compound  symmetry  case  theory  remark  result
triclinic ReSb4  P-1  +1% biaxial strain parallel to (100)  GGA-PBEsol  -  mean density of states in a window of roughly ±0.2 eV centred on EF 0.369 states/eV per atom; E_strained − E_unstrained 2.543 meV/atom; average in-plane stress (σxx + σyy)/2 (tensile > 0) 1.524 GPa
orthorhombic Ge3Y  Cmcm  -  DFT-LDA  -  mean density of states in a window of roughly ±0.2 eV centred on EF 0.316 states/eV per atom
orthorhombic O4VW  Cmmm  -2% biaxial strain parallel to (001)  r2SCAN+rVV10  -  mean density of states in a window of roughly ±0.2 eV centred on EF 0.576 states/eV per atom
RePtSb  F-43m  -  DFT-LDA  -  mean density of states in a window of roughly ±0.2 eV centred on EF 1.770 states/eV per atom; Fermi velocity averaged over the Fermi surface 2.359 10⁵ m/s; degree of spin polarisation around EF -4.62 %; largest atomic spin magnetic moment 0.514 μ_B
PdCo3  Cmmm  -  PW91  -  mean density of states in a window of roughly ±0.2 eV centred on EF 1.165 states/eV per atom; Fermi velocity averaged over the Fermi surface 2.866 10⁵ m/s; degree of spin polarisation around EF -75.91 %; largest atomic spin magnetic moment 1.780 μ_B
tetragonal Co3PdPt3Zn  P4mm  -  AM05  -  mean density of states in a window of roughly ±0.2 eV centred on EF 1.043 states/eV per atom; degree of spin polarisation around EF -64.54 %; largest atomic spin magnetic moment 1.849 μ_B
trigonal Cr2MoN3  P-3m1  -  GGA-PBEsol  -  mean density of states in a window of roughly ±0.2 eV centred on EF 0.901 states/eV per atom; degree of spin polarisation around EF 51.78 %; largest atomic spin magnetic moment 2.302 μ_B
hexagonal CrI2P2W  P-6m2  in the unit cell of WMoP2I2  rev-vdW-DF2  doubtful  mean density of states in a window of roughly ±0.2 eV centred on EF 0.703 states/eV per atom